tetragonal Cu₄CdZnSn₂S₈ [P4̄2m, no. 111] by r²SCAN → pressure coefficient of the band gap dE_g/dP 39.8 meV/GPa, calculated dE_g/d ln V -2.96 eV, bulk modulus −V(∂P/∂V) 74.4 GPa
triclinic ZrSe₂Br₂ [P1̄, no. 2] by r2SCAN+rVV10 → Se–Se nearest-neighbor distance 2.32 angstrom, minimum zirconium–bromine bond distance d_min 2.72 angstrom
orthorhombic VSe₂ [Fmm2, no. 42] by r2SCAN+rVV10 → V 3d PDOS per atom integrated over occupied states 3.8, band center ε_3d − E_VBM of occupied V states -2.12 eV, Se 4p PDOS per atom integrated over occupied states 4.4, band center ε_4p − E_VBM of occupied Se states -2.97 eV
monoclinic PdSnTe₃ [P2₁/m, no. 11], 119Sn Mössbauer parameters by r2SCAN+rVV10 → chemical isomer shift of tin relative to SnO₂ or CaSnO₃ 3.04 mm/s, electric quadrupole splitting at the tin nucleus -0.31 mm/s, principal EFG component Vzz at the Sn site 3.56 ×10²¹ V/m², ηQ(Sn) 0.60